Task: estimate the PW91 result for ordered RuGe0.5Si0.5 (No. 4) (remark: doubtful: it includes the strain energy of another functional's geometry).
Answer: E_form -0.4 eV atom⁻¹